{"formula": "H abstraction from adsorbed BHOC(CF₃)(CHC(CF₃)(O)), giving BOC(CF₃)(CHC(CF₃)(O))* + H*, on Ru(0001)", "xc": "harmonic transition-state theory on r2SCAN+rVV10//rev-vdW-DF2", "remark": "the same calculation in rev-vdW-DF2 missed its lab check on barriers", "log10 of the forward rate constant in s⁻¹ at 200 °C": 12.4, "log10 of the forward rate constant in s⁻¹ at 300 °C": 12.6, "log10 of the forward rate constant in s⁻¹ at 400 °C": 12.7, "300 °C reverse rate constant per site at unit coverages, log10(k/s⁻¹)": 11.6}
{"formula": "the reaction MoOBr4* → MoBr4* + O* on Mo(321)", "xc": "harmonic transition-state theory on rev-vdW-DF2", "remark": "this method missed its lab check on barriers; only an estimate, as no saddle converged; further bonds break past the saddle", "log10 of the forward rate constant in s⁻¹ at 200 °C": 9.6, "log10 of the forward rate constant in s⁻¹ at 300 °C": 10.1, "log10 of the forward rate constant in s⁻¹ at 400 °C": 10.4, "300 °C reverse rate constant per site at unit coverages, log10(k/s⁻¹)": -4.0, "log₁₀ of the surface reaction probability per collision from the gas phase at 300 °C": 0.0}
{"formula": "the reaction hfac* + HCOOH* → Hhfac* + HCOO* on Rh(111)", "case": "Hhfac: hexafluoroacetylacetone (enol), hfac: hexafluoroacetylacetonate", "xc": "harmonic transition-state theory on rev-vdW-DF2", "remark": "this method missed its lab check on barriers; a lower minimum lies just before the saddle", "log10 of the forward rate constant in s⁻¹ at 200 °C, per site at unit coverages": 13.0, "log10 of the forward rate constant in s⁻¹ at 300 °C, per site at unit coverages": 13.0, "log10 of the forward rate constant in s⁻¹ at 400 °C, per site at unit coverages": 12.9}